First-principles data

At the HSEsol level, Cs2Rb2K3NaS4 (space group Fmm2, No. 42) shows a calculated energy band gap of 3.09 eV. According to HSE06, MgZnSe2 (space group I-42d) has a calculated energy band gap of 3.03 eV. At the evGW0@r2SCAN level, LiLaTe2 (space group P-3m1, No. 164) shows a calculated energy band gap of 2.01 eV. At the PBEsol level, LiAgSe (space group Cmme, No. 67) shows a calculated energy band gap of 1.55 eV. At the LDA level, WMo2 (space group P4/mmm, No. 123) (at the lattice parameters of TaMo2) shows a calculated energy band gap of 0.00 eV. At the HSE06 level, RuGe2 (space group Pnnm, No. 58) shows a calculated energy band gap of 0.00 eV. According to LAK, Zr3CN (space group R32) has a calculated energy band gap of 0.00 eV. At the r²SCAN level, Ru4AlSn3 (space group Im-3m, No. 229) shows a calculated energy band gap of 0.00 eV.